First-principles data

Task: estimate the LDA result for ordered Ge0.75Si0.25 in P-6m2, #187 (under uniaxial strain of -1.5% in the [0001] direction).
Answer: energy relative to the unstrained cell 2.578 meV/atom and uniaxial stress, positive in tension -2.489 GPa

Task: estimate the r2SCAN+D3(BJ) result for ordered SnS0.5Se1.5 in P-3m1, #164 (+1% equibiaxial strain in (0001), other strain components zero).
Answer: hole mass (harmonic mean over directions) 0.804 m_e, energy relative to the unstrained cell 2.203 meV/atom and mean in-plane stress, positive in tension 1.420 GPa